At the LAK on r2SCAN geometries level, an O atom (bonded to 2 In and 1 Ga; to 1 In, 1 Ga and 1 Zn without the defect; 3.72 Å from the defect) at an O vacancy (charge 0; the missing O was bonded to 2 In and 1 Zn; nearest metals In at 1.8 Å, In at 1.9 Å, Zn at 2.0 Å, Ga at 3.0 Å and Zn at 3.4 Å) in amorphous InGaZnO4 (cooled at 3 K/ps) (remark: such values missed their lab check; a learned potential made the glass) shows a ¹⁷O quadrupolar coupling constant C_Q of 4.74 MHz.